First-principles data

When trigonal Cd2SeTe (P3m1) is calculated with vdW-DF, the computed widest band gap in the vicinity of the Fermi level is 0.336 eV and the computed HOMO-LUMO gap is 0.336 eV.
We ran r2SCAN+D3(BJ) on Ga4TeSe2S (Pm) and found that its bulk modulus K is 27 GPa.
When a substitutional Ga impurity at the Pt site (Ga_{Pt}) in hexagonal platinum boride Pt2B (P63/mmc) (1 in 16) is calculated with DFT (r2SCAN), the ΔE_sub is -0.50 eV.
We ran DFT (PBEsol) on a (001)-oriented surface of orthorhombic indium bismuth telluride In2BiTe (Cmcm) (12.4 Å film) and found that its surface formation energy is 0.23 J/m².
We ran DFT (PBEsol) on MgCd3Zn2S6 (Cm) and found that its ΔE_f is -0.82 eV/atom.
We ran DFT (r2SCAN) on Bi substituting for Sr in SrZrO3 (Pnma) (1 in 8) and found that its total spin magnetic moment of the cell is 1 Bohr magnetons.
When Ru substituting for Fe in MnFe2Ni2 (R-3m) (1 in 14) is calculated with SevenNet-l3i5 (machine-learned potential), the ΔE_sub is 0.80 eV.
We ran DFT (r2SCAN) on a neutral Hf vacancy in MgHfO3 (R-3) (40-atom cell, from the pure elements) and found that its E_form is 16.35 eV.